Simulation summary

formula & system & theory & remark & result \\
\hline
amorphous In-Ga oxide (In:Ga = 1:2) & Ga atom (bonded to 4 O at 1.82 to 1.86 Å), defect-free, quenched sample 5 & HSE06 on r2SCAN geometries & such values missed their lab check; a learned potential made the glass & ⁷¹Ga NMR quadrupolar coupling parameter C_Q -15.6 MHz \\
amorphous 1:3:2 indium-gallium-zinc oxide & Ga atom (bonded to 4 O; 3.96 Å from the defect) at interstitial H (charge +1; as a hydroxyl; nearest metals Zn at 2.4 Å, In at 2.5 Å, Zn at 2.6 Å, Ga at 2.8 Å and Zn at 3.5 Å) & LAK on r2SCAN geometries & such values missed their lab check; a learned potential made the glass & ⁷¹Ga NMR quadrupolar coupling parameter C_Q 15.9 MHz \\
amorphous Ga2O3 & Ga atom (neighbours O at 1.83, 1.83 and 1.94 Å; H at 1.58 Å; nearest metal Ga at 3.05 Å; 1.58 Å from the defect) at an O vacancy holding one H (charge +1; as H on metal; the missing O was bonded to 3 Ga; nearest metals Ga at 1.9 Å, Ga at 2.2 Å, Ga at 2.6 Å, Ga at 2.7 Å and Ga at 2.9 Å) & HSE06 on r2SCAN geometries & such values missed their lab check; a learned potential made the glass; the sign means little, as η is near 1 & ⁷¹Ga NMR quadrupolar coupling parameter C_Q -27.2 MHz; electric field gradient asymmetry parameter 0.91 \\
amorphous 1:4:1 indium-gallium-zinc oxide & Ga atom (bonded to 4 O at 1.84 to 1.87 Å), defect-free, quenched sample 3 & r2SCAN & such values missed their lab check; a learned potential made the glass & ⁷¹Ga NMR quadrupolar coupling parameter C_Q -19.7 MHz; electric field gradient asymmetry parameter 0.41 \\
amorphous Ga-Zn oxide (Ga:Zn = 5:1) & Ga atom (bonded to 5 O; 3.67 Å from the defect) at an O vacancy holding one H (charge +1; as H on metal; the missing O was bonded to 3 Ga; nearest metals Ga at 1.6 Å, Ga at 1.9 Å, Ga at 2.3 Å, Ga at 3.2 Å and Ga at 3.6 Å) & r2SCAN & such values missed their lab check; a learned potential made the glass; includes a lasting rearrangement of the glass & ⁷¹Ga NMR quadrupolar coupling parameter C_Q 13.8 MHz; electric field gradient asymmetry parameter 0.40 \\
amorphous In-Ga-Zn oxide (In:Ga:Zn = 3:2:1) & Ga atom (bonded to 5 O; 2.96 Å from the defect) at interstitial H (charge -1; as a hydroxyl; nearest metals In at 2.6 Å, In at 2.6 Å, Ga at 2.7 Å, In at 2.7 Å and Ga at 3.0 Å) & r2SCAN & such values missed their lab check; a learned potential made the glass; it may ionize in a larger cell; metals trap two of the electrons, and in HSE06 such forms are almost never as stable as charge +1 & ⁷¹Ga NMR quadrupolar coupling parameter C_Q -16.3 MHz; electric field gradient asymmetry parameter 0.46 \\
a-InGaO (In:Ga = 1:5) & Ga atom (bonded to 5 O; to 4 O without the defect; 2.58 Å from the defect) at interstitial H (charge -1; as a hydroxyl; nearest metals Ga at 2.5 Å, Ga at 2.5 Å, Ga at 2.6 Å, Ga at 2.6 Å and Ga at 2.9 Å) & r2SCAN & such values missed their lab check; a learned potential made the glass; metals trap two of the electrons, and in HSE06 such forms are almost never as stable as charge +1; includes a lasting rearrangement of the glass & ⁷¹Ga NMR quadrupolar coupling parameter C_Q -16.4 MHz; electric field gradient asymmetry parameter 0.26 \\
a-InGaZnO$_{4}$ (cooling rate 3 K/ps) & Ga atom (with a share of the trapped electrons; neighbours O at 1.85, 1.90 and 1.90 Å; nearest metal Zn at 2.71 Å; 1.59 Å from the defect) at an O vacancy (charge 0; the missing O was bonded to 1 In, 1 Ga and 1 Zn; nearest metals Ga at 1.6 Å, Zn at 1.6 Å, In at 1.9 Å, Ga at 3.5 Å and Ga at 3.6 Å) & r2SCAN & such values missed their lab check; a learned potential made the glass & ⁷¹Ga NMR quadrupolar coupling parameter C_Q -8.7 MHz; electric field gradient asymmetry parameter 0.50 \\
a-GaZnO (Ga:Zn = 1:1) & Ga atom (bonded to 4 O at 1.82 to 1.92 Å), defect-free, quenched sample 6 & HSE06 on r2SCAN geometries & such values missed their lab check; a learned potential made the glass & ⁷¹Ga NMR quadrupolar coupling parameter C_Q -19.0 MHz \\
a-InGaO (In:Ga = 2:1) & Ga atom (bonded to 5 O; 3.78 Å from the defect) at interstitial H (charge -1; as H on metal; nearest metals In at 1.8 Å, In at 1.9 Å, In at 2.9 Å, In at 3.0 Å and Ga at 3.7 Å) & r2SCAN & such values missed their lab check; a learned potential made the glass; usually not the lowest form at this charge & ⁷¹Ga NMR quadrupolar coupling parameter C_Q -18.5 MHz; electric field gradient asymmetry parameter 0.38 \\
a-GaZnO (Ga:Zn = 2:1) & Ga atom (bonded to 4 O; 3.33 Å from the defect) at interstitial H (charge +1; as a hydroxyl; nearest metals Ga at 2.3 Å, Ga at 2.4 Å, Ga at 2.6 Å, Ga at 3.3 Å and Ga at 3.3 Å) & LAK on r2SCAN geometries & such values missed their lab check; a learned potential made the glass & ⁷¹Ga NMR quadrupolar coupling parameter C_Q -6.4 MHz \\
amorphous 2:3:1 indium-gallium-zinc oxide & Ga atom (bonded to 4 O at 1.81 to 1.89 Å) (the highest in coupling of 3 such), defect-free, quenched sample 4 & r2SCAN & such values missed their lab check; a learned potential made the glass & ⁷¹Ga NMR quadrupolar coupling parameter C_Q -13.2 MHz; electric field gradient asymmetry parameter 0.39 \\
amorphous Ga-Zn oxide (Ga:Zn = 1:2) & Ga atom (bonded to 5 O at 1.85 to 2.06 Å), defect-free, quenched sample 5 & r2SCAN & such values missed their lab check; a learned potential made the glass & ⁷¹Ga NMR quadrupolar coupling parameter C_Q 12.5 MHz; electric field gradient asymmetry parameter 0.60 \\
amorphous 1:2:1 indium-gallium-zinc oxide & Ga atom (bonded to 5 O; 3.34 Å from the defect) at an O vacancy holding one H (charge +1; as H on metal; the missing O was bonded to 2 In, 1 Ga and 1 Zn; nearest metals Zn at 2.0 Å, In at 2.2 Å, In at 2.3 Å, Ga at 2.5 Å and In at 3.3 Å) & LAK on r2SCAN geometries & such values missed their lab check; a learned potential made the glass & ⁷¹Ga NMR quadrupolar coupling parameter C_Q 13.5 MHz \\
amorphous In-Ga-Zn oxide (In:Ga:Zn = 3:1:1) & Ga atom (bonded to 5 O; 3.28 Å from the defect) at an O vacancy holding one H (charge +1; as H on metal; the missing O was bonded to 3 In; nearest metals In at 2.0 Å, In at 2.1 Å, In at 2.3 Å, Zn at 2.8 Å and Ga at 3.3 Å) & HSE06 on r2SCAN geometries & such values missed their lab check; a learned potential made the glass; includes a lasting rearrangement of the glass & ⁷¹Ga NMR quadrupolar coupling parameter C_Q -10.3 MHz \\
amorphous In-Ga-Zn oxide (In:Ga:Zn = 1:3:6) & Ga atom (neighbours O at 1.79, 1.90, 1.91 and 1.94 Å; nearest metal Ga at 2.81 Å; 2.4 Å from the defect) at an O vacancy (charge +2; the missing O was bonded to 1 Ga and 2 Zn; nearest metals Zn at 1.8 Å, Ga at 2.4 Å, Zn at 2.5 Å, Zn at 2.7 Å and Ga at 2.8 Å) & LAK on r2SCAN geometries & such values missed their lab check; a learned potential made the glass; includes a lasting rearrangement of the glass; the sign means little, as η is near 1 & ⁷¹Ga NMR quadrupolar coupling parameter C_Q 29.2 MHz; electric field gradient asymmetry parameter 0.98 \\